Simulation summary

We ran r2SCAN on the cesium zirconium bismuth nitride Cs2Zr27Bi18N18 in #187 and found that its shear modulus μ is 19 GPa and its Young's modulus of elasticity is 49 GPa.
We ran r2SCAN on interstitial He in TaWN2 in C2/m and found that its binding energy for single-He insertion is -1.26 eV, its volume occupied by a single inserted He atom is 1.7 Å³ and its difference in total cell magnetic moment (with minus without one interstitial He atom) is 0.00 Bohr magnetons.
When AgAl7BiCu15Ga8Te32 in #81 is calculated with r2SCAN, the Debye velocity vD is 2.26 km s⁻¹, the highest acoustic velocity v_max over all propagation directions is 4.06 km s⁻¹, the speed of the slowest acoustic mode in its slowest direction is 1.69 km s⁻¹, the longitudinal acoustic impedance of the polycrystalline aggregate is 21.9 MRayl and the minimum lattice thermal conductivity at room temperature (Cahill model) is 0.46 W/mK.
We ran r2SCAN on BiGe3Th4 (001) in #47 (remark: on the ThGe side of (001), N next to Th, H to Ge and Th) and found that its energy barrier for NH3 dissociation from the molecularly adsorbed state (r²SCAN) is 0.96 eV, its r2SCAN transition-state energy for NH3 dissociation is -0.1 eV and its r2SCAN energy of NH3 fragments coadsorbed on neighboring sites is -0.79 eV.
When NaBiS2 in R-3m is calculated with HSE06 with spin-orbit coupling, the difference between the direct and fundamental band gaps (HSE06+SOC) is 0.12 eV and the decrease in the HSE06 bandgap on including SOC is 0.62 eV.
When NaPt8 intermetallic in #12 is calculated with r2SCAN, the bulk modulus B0 is 227 GPa.
When AsPt4Si3 in #4 is calculated with PBEsol, the shear modulus μ is 48 GPa and the Young's modulus of elasticity is 131 GPa.
When chalcopyrite-type P2SnZn is calculated with r²SCAN+rVV10, with faces that a learned potential relaxed and DFT didn't, the E_form of a 5 nm particle from MLFF-relaxed slabs not re-relaxed in DFT is -0.087 eV atom⁻¹.
We ran r²SCAN+rVV10 on Al2TeO6 in P42/mnm and found that its effective mass of electrons is 0.48 m_0.
We ran r²SCAN+rVV10 on CsLu2CuTeSe3 in Cmcm and found that its net spin moment is 0.0 μB per atom.
When the (110) surface of LiPdAl2 intermetallic in #225 is calculated with BEEF-vdW, on RPBE's structures, the ΔE_CO* (BEEF-vdW) is -0.60 eV.
When the (110) surface of Cu3AgBe4 intermetallic in #123 is calculated with r2SCAN, the surface energy is 1.7 J/m^2.
When the (110) surface of nickel manganese thorium nitride Ni2Mn2Th5N9 in #139 is calculated with r²SCAN+rVV10, the surface energy is 1.5 J/m^2.
We ran band alignment (HSE06, as a correction to r²SCAN+rVV10) on BaIn2Se6Si (100) in #97 (against: water) and found that its energy difference EC − E(H⁺/H₂) at pH 7 (HSE06, vacuum scale) is 0.46 eV, its VBM offset below the O₂/H₂O redox level at pH 7 (HSE06) is 1.05 eV and its min(HER margin, OER margin) at pH = 7 (HSE06, most stable surface) is 0.46 eV.
When the (101) surface of Ti4PdZnGa10 intermetallic in #123 is calculated with r2SCAN, the r2SCAN-calculated energy of nondissociative adsorption of H2 is -0.44 eV.
We ran r²SCAN+U+rVV10 on CuFe3O16P4 in #6 and found that its net spin moment is 0.1 μB per atom.
When C15 W2Zr (100) is calculated with r2SCAN, the WF is 3.9 eV.
We ran PBEsol on the potassium nickel oxide K2Ni3O7 in #2 and found that its heat of formation is -1.0 eV atom⁻¹.
When FNNb in #123 is calculated with r²SCAN+rVV10, the net spin moment is 0.0 μB per atom.
When Nb5Tl2Te2 in P4/nmm is calculated with PBEsol, the atomic volume is 22 Å3/atom.
When CuNbWO6 in P-421m is calculated with r2SCAN, the ρ is 6.89 g/cm³, the energy above the lowest-energy combination of other phases is 48 meV per atom and the cohesive energy of the solid is 6.12 eV atom⁻¹.
We ran r²SCAN+rVV10 on ordered BeTe0.5Se0.5 (100) in #29 and found that its surface energy is 0.7 J/m^2.
We ran r2SCAN on the zirconium nitride Zr11N16 in #81 and found that its net spin moment is 0.0 μB per atom.
When the (0001) surface of gadolinium iridium telluride Gd4IrTe3 in #166 is calculated with r²SCAN+rVV10, the surface energy is 0.8 J/m^2.